At the r2SCAN+D3(BJ) level, C4Br6 (space group C2/m) shows an avg. 1NN shell distance (Br site) of 1.960 Å. At the r2SCAN+rVV10 level, Sn3Br8 (space group P21/c) shows an avg. 1NN shell distance (Br site) of 2.687 Å. At the HSE06+D3 level, C5H5BrIN (space group P21/m) shows an avg. 1NN shell distance (Br site) of 1.867 Å. According to r2SCAN+D3(BJ), C10H10Br4N2Zn (space group P21/c) has an avg. 1NN shell distance (Br site) of 2.538 Å. According to rev-vdW-DF2, AuBr3 (space group P21/c) has an avg. 1NN shell distance (Br site) of 2.480 Å. According to r2SCAN, Cd3SbBr3 (space group Pm) has an avg. 1NN shell distance (Br site) of 2.785 Å. At the HSE06+D3 level, C10Br8 (space group P21/c) shows an avg. 1NN shell distance (Br site) of 1.874 Å. At the rVV10 level, C6H2Br4 (space group P21/c) shows an avg. 1NN shell distance (Br site) of 1.918 Å.